Calculated properties

| crystal | space group | case | method | remark | magnetization M [μB/atom] |
|---|---|---|---|---|---|
| manganese ditelluride (MnTe₂) | P6₃mc | - | hybrid DFT (HSE06) | - | 1.06 |
| Co₂Pt | C2/m | spins up-down-up-down | DFT (PBEsol) | - | 0.00 |
| CoPt₂Ni₃ | Pmmm | at 4 GPa | DFT (PBEsol) | doubtful: two programs disagree under PBEsol | 0.73 |
| VTi₂S₂Se₄ | P3m1 | - | r2SCAN+D3(BJ) | - | 0.11 |
| Ti₂Ag | Cmmm | - | HISS | - | 0.84 |
| BaNi₄O₇ | P6₃/m | - | r2SCAN+rVV10 | - | 0.33 |
| Co₅Ni₂Si₂Ge₂ | P3m1 | - | DFT (PBEsol) | - | 0.03 |
| MnFe₄Pt₂Ni | P2/m | Pmmm order | DFT (r2SCAN) | - | 2.16 |